DFT results

When MnTe4Ti [P-3m1] (+3% biaxial strain in the (0001) plane) is calculated with hybrid DFT (HSE06), the total magnetic moment per atom is 0.54 Bohr magnetons per atom.

When Pb3S2Sn3Te4 [P4mm] is calculated with DFT-PBEsol, the ΔHf is -0.34 eV per atom.

We ran PET-OMat-S (machine-learned potential) on W7Ni [Im-3m] and found that its compression modulus is 273 GPa.

We ran PET-OMat-S (machine-learned potential) on PdPtSb4 [P4/mmm] and found that its ΔHf is -0.28 eV per atom.